With r²SCAN-D4/SMD//B3LYP-D4, we obtain for Sn–N bond scission by HCl(aq) in the Sn(OH)3-NHSn(OH)3 cluster model of an oxidized Sn nitride surface (3 extra explicit H2O, [preassociated etchant] = 1 M, via initial coordination of the entering group to the metal) (remark: this method missed its lab check; includes the metal's uptake of water; the metal may hold too few waters; forms with a further bridge, which can be much lower, were left out) a ΔG(separated reactants → intermediate) at 25 °C, with the bond still intact and a new ligand other than water on the metal of -159.6 kJ/mol and a G(product complex) − G(separated reactants) at 25 °C of -171.9 kJ/mol.
With PBE0-D3(BJ)/SMD//B3LYP-D4, we obtain for the aqueous cleavage of the Si-O bond of SiH-O at a corner of the cage Si4O6, whose other corners bear H (a cluster model of hydrogen silsesquioxane) by H3PO4 (3 extra explicit H2O, [etchant] = 1 M, associative pathway) (remark: this method missed its lab check) a G_rel of the intermediate (adduct, 25 °C, separated reactants as reference) of 24.3 kJ/mol.
Calculations on the aqueous cleavage of the Si-O bond of SiF-O at a corner of the cube Si8O12, whose other corners bear H (a cluster model of SiO2) by H3PO4 (3 extra explicit H2O, [etchant] = 1 M, associative pathway) with ωB97M-V/C-PCM//B3LYP-D4 (remark: this method missed its lab check) yield a G_rel of the intermediate (adduct, 25 °C, separated reactants as reference) of 55.6 kJ/mol and a free energy at 25 °C of the transition state TS2 for Si–O cleavage with 2-fold H transfer relative to the reactants at infinite separation of 79.9 kJ/mol.